amorphous In-Ga oxide (In:Ga = 1:2), In atom (neighbours O at 2.11, 2.15, 2.21, 2.23, 2.24 and 2.26 Å; nearest metal Ga at 2.96 Å; 4.46 Å from the defect) at an O vacancy holding two H (charge +1; as H2; the missing O was bonded to 4 Ga; nearest metals Ga at 1.9 Å, Ga at 2.2 Å, Ga at 2.3 Å, Ga at 2.3 Å and Ga at 3.3 Å)
functional: HSE06 on r2SCAN geometries
remark: not checked against measurements; a learned potential made the glass; this method's Ga and In couplings were 30 to 70% too small in two measured radicals; the isotropic part lacks core polarization; this form is never the stable one in HSE06
isotropic hyperfine parameter a for In-115: 29.2 MHz
smallest-magnitude eigenvalue of the In-115 hyperfine matrix: 27.5 MHz
principal ¹¹⁵In hyperfine coupling constant of intermediate magnitude: 27.7 MHz
¹¹⁵In hyperfine coupling tensor principal component (largest in magnitude): 32.4 MHz

α-quartz SiO2 in P3221, No. 154, C-C pair (C_O–C_O), charge -1, spin 1/2, about C1 symmetry, nucleus: Si with 3 O at 1.62 to 1.64 Å and 1 C at 1.80 Å, 1.8 Å from the atom with the most spin
functional: DD-PBE0 on HSE06 geometries
remark: the isotropic part lacks core polarization
isotropic ²⁹Si hyperfine parameter A_iso: 18.9 MHz
²⁹Si dipolar hyperfine coupling T (A∥ = a_iso + 2T): -2.31 MHz

a-InGaZnO4 cooled at a rate of 3 × 10¹² K/s, Zn atom (with a share of the trapped electrons; neighbours O at 1.93, 2.05 and 2.20 Å; nearest metal Ga at 2.39 Å; 4.01 Å from the defect) at interstitial H (charge -1; as a hydroxyl; nearest metals Ga at 2.4 Å, Zn at 2.5 Å, Zn at 2.6 Å, In at 2.7 Å and In at 2.8 Å)
functional: LAK ΔSCF on r2SCAN geometries
remark: not checked against measurements; a learned potential made the glass; metals trap two of the electrons, and in HSE06 such forms are almost never as stable as charge +1; includes a lasting rearrangement of the glass; without the cell's charged background, about 0.2 eV higher per unit of positive charge
Zn 2p core-level binding energy shift relative to the Zn average in the defect-free film: 0.05 eV

(0001)-oriented β-Si3N4 covered by OH and NH species at respective areal densities of 6.0 and 6.0 per nm², etch step (*N)2(*NH)Si(OH) + HCl(g) → (*N)2SiCl(OH)···*NH2 (HCl adding across the Si-N back bond (to *NH)), 1.50 nm² cell
functional: r2SCAN+rVV10
remark: not checked against measurements; the surface is metastable, as it has a lower form
E_ads = E(surface + reactant) − E(surface) − E(reactant): -0.38 eV
reaction energy E_rxn of product formation at the best site located, referenced to infinitely separated reactants: 1.13 eV

gaseous Al(O2CH), name: (formato)aluminium
functional: ωB97M-V//ωB97X-D3(BJ)
aluminum 3s content of the orbital vacated by vertical electron removal: 62 %
oxygen 2p content of the orbital vacated by vertical electron removal: 17 %
aluminum 3p content of the orbital vacated by vertical electron removal: 15 %
rms radius of the orbital vacated by ionization without geometry relaxation: 1.8 angstrom

gas-phase dissociation Fe(dmbd)(CO)2⁻ → Fe(dmbd)(CO)⁻ + CO, dmbd: 2,3-dimethylbutadiene
functional: ωB97M-V//ωB97X-D3(BJ)
remark: not checked against measurements; a ground state's spin is unsure
D(0 K): 1.77 eV

α-Al2O3, N-vacancy pair (N_O–V_O), charge +2, spin 1/2, about C1 symmetry, nucleus: O with 4 Al at 1.83 to 2.03 Å, 2.78 Å from the atom with the most spin
functional: PBEsol on HSE06 geometries
isotropic hyperfine parameter a for ¹⁷O: -6.63 MHz
¹⁷O axial hyperfine parameter b with A∥ = a + 2b: -6.69 MHz
¹⁷O quadrupole coupling constant: 2.09 MHz
site spin magnetisation (Voronoi-cell integration): 0.040 electrons

cyclo[C(C(CH3)2)CHCHC(CH3)CHCH]* on Ru(0001)
functional: rev-vdW-DF2
remark: this method missed its lab check
formation energy relative to CH4(g) and H2(g): 5.83 eV

H:Si(001)-2×1, reaction Ga(CH3)3(g) + H* → Ga(CH3)2* + CH4(g) (exchange with a surface group; the two bonds swap partners) at a surface Si atom, 2.36 nm² cell
functional: transition-state theory on HSE06-D3(BJ)//r2SCAN+rVV10
remark: not checked against measurements
log10 k for the surface reaction of the adsorbed reactant (k in s⁻¹, 800 °C): 6.9
log10 k for the surface reaction of the adsorbed reactant (k in s⁻¹, 1000 °C): 7.7

dissociation of adsorbed Mo(CH3NCH2) into Mo* and CH3NCH2* on Mo(110)
functional: rev-vdW-DF2
transition-state Mo–N bond length for the bond being broken: 2.54 angstrom
abs(ν_imag) at the TS, rigid slab: 189 1/cm
net atomic Bader charges summed over the adsorbate in the transition state: -0.73 e
change in forward activation energy on including zero-point energy: -0.01 eV

BBB on Si-terminated tetragonal MoSi2(112)
functional: r2SCAN+rVV10//rev-vdW-DF2
remark: the same calculation in rev-vdW-DF2 missed its lab check
formation energy relative to BH3(g) and H2(g): -1.85 eV

clean Ir(111), C atom (in C2H5Zn; bonded to 2 H, C and Zn) of reacted ZnEt2 (split into C2H5Zn (on Ir) and C2H5 (on Ir)), coverage 0.98 per nm²
functional: PBEsol ΔSCF on r2SCAN+rVV10 geometries
remark: not checked against measurements; other products may be lower
core-level C 1s binding-energy shift (relative to C bonded to 2 H, C and Zn in gaseous ZnEt2, after adding the adsorbate-free surface's work function): -1.06 eV